Calculated properties

At the RPBE-D3//r²SCAN+rVV10 level, SiMe3(OEt) adsorbed on amorphous SiO2 with 4.1 OH per nm² (molecular adsorption, coverage 0.69 nm⁻²) (remark: the same calculation in r2SCAN+rVV10 missed its lab check; one small patch, and a learned potential made the glass; the surface is metastable, as it has a lower form) shows an adsorption energy, defined as E(adsorbate/surface) − E(surface) − E(free adsorbate) of -1.02 eV.